DFT results

* clean tungsten (110) versus OH-terminated amorphous Ta2O5 (4.7 OH/nm²), initial uptake of tetrakis(dimethylamido)hafnium after the inhibitor aniline (100 Pa; a layer with a one-molecule gap in each cell wherever it stays), 10 Pa precursor partial pressure: transition-state theory on optB88-vdW//r²SCAN+rVV10 (no better than guessing on published processes) (remark: r2SCAN+rVV10 missed its lab check on sticking probabilities; first steps on ideal surfaces, not a film's selectivity; one patch of a glass that a learned potential made; the slab has a lower form; this approach missed its lab check on selectivity; uptake on Ta2O5 is rough; uptake on W(110) may be too high) log10 uptake rate on W(110) minus log10 uptake rate on Ta2O5 at 150 °C 0.0, log10 uptake rate on W(110) minus log10 uptake rate on Ta2O5 at 250 °C 4.0, log10 uptake rate on W(110) minus log10 uptake rate on Ta2O5 at 350 °C 5.1